Compound, Space group, Case, Theory, Remark, Result
La2Pd2In, P4/mbm, -, r²SCAN, -, cell parameter a 7.944 Å; c-axis lattice parameter 3.939 Å
Ru3Ir2Co(10-10) surface, "P-3m1, No. 164", d_slab = 4.6 Å, BEEF-vdW, doubtful: it includes the strain energy of another functional's geometry, surface energy σ 2.77 J/m^2
RbVBr3, -, "film, in (10-10) orientation,, ~13 Å thick, outermost Rb replaced by K", GGA-PBEsol, -, mean NN distance 2.765 Å; vertical distance between the top and bottom atoms 10.46 Å; first-neighbor distance from a substitutional site to the film's host atoms 3.240 Å
Au2InSn3, "P-6m2, No. 187", "substitutional Al impurity at the Sn site (site 4 of 4), substitution level 1/18", DFT-LDA, doubtful: it includes the strain energy of another functional's geometry, ΔE_sub -0.22 eV
TiRh2Al, I4/mmm, "(100) surface, 8.2 Å film", r²SCAN, -, work function Φ 4.43 eV
Sr2SbNO3, "Cmcm, No. 63", -, r²SCAN, -, V/N 14.7 Å^3/atom
HfNb2VO8, "Cmmm, No. 65", "substitutional Cl impurity at the O site (next to 1 Hf and 2 Nb), substitution level 1/16", HSE, -, total spin moment per cell 5 Bohr magnetons; maximum atom-resolved spin moment 1.972 Bohr magnetons
Au3Bi5Sb, P31m, "(10-10) surface, 5.9 Å film", vdW-DF-cx, -, density of states within about 0.2 eV of the Fermi energy 0.488 states/eV per atom
BaCaZn, P4/nmm, "(110) surface, 5.4 Å film", r²SCAN+SOC, -, work function Φ 2.56 eV
Zr4N, Cmce, -, PET-OMat-S (machine-learned potential), without LO-TO splitting, highest optical phonon frequency at Γ 522 cm-1
In2Ga3As4Sb(100) surface, "I-4m2, No. 119", d_slab = 6.3 Å, GGA-PBEsol, -, computed VBM–CBM gap 0.00 eV
HgZnS2, "Cm, No. 8", -, r²SCAN+SOC, doubtful: it includes the strain energy of another functional's geometry, E_f -0.61 eV atom⁻¹
CaGeO3, C2/c, "neutral Ca-on-Ge antisite, 40-atom cell", r²SCAN, doubtful: two programs disagree under PBEsol, total spin moment per cell 2 Bohr magnetons
Ti4CuAl5, "P3m1, No. 156", "neutral Ti-site vacancy (site 4 of 4), 40-atom host supercell", vdW-DF2, -, density of states within about 0.4 eV of the Fermi energy 0.797 states/eV per atom
MgHfZrAg, "P4mm, No. 99", -, GGA-PBEsol, without LO-TO splitting, highest optical phonon frequency at Γ 229 cm-1
K2NiF6, Fm-3m, "(110) surface, 11.4 Å film", DFT-LDA, -, electron affinity 6.79 eV
Co3CuAl4(110) surface, "P2/m, No. 10", d_slab = 6.9 Å, r²SCAN, -, density of states within about 0.2 eV of the Fermi energy 0.602 states/eV per atom
SrCoO6At, "P312, No. 149", -, PET-MAD-S 1.6 (machine-learned potential), -, V/N 14.0 Å^3/atom
PdW15, "R-3m, No. 166", pair in the far arrangement, HISS, doubtful: it includes the strain energy of another functional's geometry, E_int of the pair (< 0 for attraction) 0.098 eV
Ca2SiGeO6, Fm-3m, -, r²SCAN, -, arithmetic mean of the Voigt and Reuss shear moduli 151.2 GPa; E_Hill 370.3 GPa; Poisson's ratio νH in the Hill approximation 0.225; longitudinal acoustic velocity (polycrystalline average) 9.493 km s⁻¹; transverse elastic wave velocity in the polycrystal 5.656 km s⁻¹; Debye temperature from elastic constants 873.2 K
AgIn2Sn2, "I4mm, No. 107", -, HSE, -, density of states within about 0.2 eV of the Fermi energy 0.383 states/eV per atom
Pd2AuGa2, "P4/mbm, No. 127", "substitutional Cd impurity at the Au site, substitution level 1/6", GGA-PBEsol, -, ΔE_sub -0.16 eV
Ti6TaAlC4, "P-6m2, No. 187", "neutral Ti-on-Ta antisite, relative to the pure elements, supercell of 48 atoms", r²SCAN+D3(BJ)-ATM, -, defect formation enthalpy ΔHf -0.11 eV
VCo5Zn2, "I4/mmm, No. 139", "neutral Zn-site vacancy, 32-atom host supercell", GGA-PBEsol, -, mean outward displacement of first-shell atoms from the defect site -0.042 Å; largest host-atom relaxation distance 0.107 Å
Fe2Co5Ge(100) surface, "Pbam, No. 55", d_slab = 4.9 Å, HSE, -, density of states within about 0.2 eV of the Fermi energy 0.272 states/eV per atom; spin polarization near the Fermi level 1.91 %; maximum atom-resolved spin moment 3.342 Bohr magnetons
Cd4MgSTe4, "P1, No. 1", -, GGA-PBEsol, -, V/N 31.9 Å^3/atom
FeIr2Pd(11-20) surface, "R-3m, No. 166", d_slab = 4.0 Å, SevenNet-l3i5 (machine-learned potential), -, surface energy σ 1.58 J/m^2
cadmium indate (CdIn2O4), "I41/amd, No. 141", "substitutional Sr impurity at the Cd site, substitution level 1/4", r²SCAN, -, ΔE_sub -3.42 eV
Sr2CdTeO6, C2/m, "(010) surface, 5.7 Å film", mBEEF, -, ionization energy 6.08 eV
hafnium germanate (HfGeO4), "I41/amd, No. 141", -, GGA-PBEsol, -, computed VBM–CBM gap 4.20 eV
TiNi5, -, "film, in (010) orientation,, ~10 Å thick, outermost Ni replaced by Au", optB86b-vdW, -, density of states within about 0.2 eV of the Fermi energy 0.613 states/eV per atom
Sr2Rh3PdGe4, "P-4m2, No. 115", -, r²SCAN, -, cell parameter a 4.332 Å; c-axis lattice parameter 10.12 Å